Calculated properties

| formula | symmetry | case | functional | remark | smallest-magnitude principal value of the ¹⁸¹Ta hyperfine coupling tensor [MHz] | principal ¹⁸¹Ta HFCC (second largest in magnitude) [MHz] | ¹⁸¹Ta A-tensor principal component with the largest absolute value [MHz] |
|---|---|---|---|---|---|---|---|
| HZO | Pc | Ta replacing Hf complexed with F replacing O, polar orthorhombic phase, Hf and Zr in alternate (001) planes, charge -1, spin 1/2, on the O site with 2 Hf and 2 Zr at a mean 2.19 Å, about C1 symmetry, nucleus: Ta with 6 O at 1.99 to 2.42 Å and 1 Zr at 2.91 Å, part of the defect and with the most spin | HSE06 hybrid DFT | transition-metal guests' couplings missed their lab check; this charge is never the stable one; much of the isotropic part may be the PAW potential's error; the PAW potential made test molecules' isotropic parts too large; the orbital term is left out, and may be large; the isotropic part lacks core polarization; in a test radical the isotropic part was over 25% off the all-electron value | -62.5 | -174 | -229 |